Calculated properties

DFT-LDA predicts that In on the Al site in trigonal Al2 Mg2 Se5 (P-3m1) (1 of 8 replaced) (remark: doubtful: it includes the strain energy of another functional's geometry) has a substitution energy of 0.86 eV.
HSE06 hybrid DFT gives a tetragonal CsAgCl<sub>2</sub>(100) slab (film thickness 5.0 Å) an electron affinity of 2.35 eV.
BEEF-vdW predicts that TiPt4S3Se7 (P3m1) has a density of states within about 0.4 eV of the Fermi level of 0.244 states/eV per atom.
r2SCAN meta-GGA predicts that an orthorhombic Hg1 S3 Zn2(010) slab (Fdd2) (film thickness 5.9 Å) has a surface energy of 0.42 J/m².